DFT results

BeClF [P21/c] / r2SCANh / magnetic moment 0.00 μB/atom
Ra2HgGe [Fm-3m] / r2SCAN+rVV10 / magnetic moment 0.00 μB/atom
TiFe6Ga6 [C2/m] / r²SCAN / magnetic moment 1.02 μB/atom
Na3Li [Pm-3n] / r²SCAN / magnetic moment 0.00 μB/atom
Rb2Pt3Se4 [R-3m] / HSEsol / magnetic moment 0.00 μB/atom
Ca4NiO5 [P21/m] / r2SCAN+U (remark: the magnetic order is undecided) / magnetic moment 0.20 μB/atom
CrV(BO3)2 [R-3] / r2SCAN+U / magnetic moment 0.50 μB/atom
KLaTi2O6 [R3] / r²SCAN / magnetic moment 0.00 μB/atom